Calculated properties

- Li₃CrO₄(OH) (R3m, no. 160): r²SCAN+rVV10 formation energy per atom -2.00 eV/atom
- G-phase V₆Ni₁₆Si₇: DFT (r2SCAN) formation energy per atom -0.50 eV/atom